According to DFT (PBEsol), Fr9Bi2Sb (No. 71) (-2.25% (010) biaxial strain) has a computed E_gap of 0.00 eV. At the DFT (PBEsol) level, LiRu3C (No. 221) (at the lattice parameters of LiFe3C) shows a density of states within about 0.2 eV of the Fermi energy of 0.980 states/eV per atom, a Voigt–Reuss–Hill shear modulus of 184.4 GPa, a Young's modulus E in the Hill approximation of 492.3 GPa, an elastic tensor component C11 of 963.7 GPa, an elastic tensor component C12 of 261.4 GPa and an elastic tensor component C44 of 116.2 GPa. According to PBEsol+DMFT, MnFe2PdNi2 (No. 47) (remark: not the ground state) has a maximum dynamically screened moment of a d shell in the paramagnetic state of 3.113 μ_B and a largest instantaneous d-shell magnetic moment of 3.386 μ_B. According to r2SCAN meta-GGA, CrFeH (No. 51) (+0.75% (100) biaxial strain) has an average volume per atom of 7.8 Å^3/atom.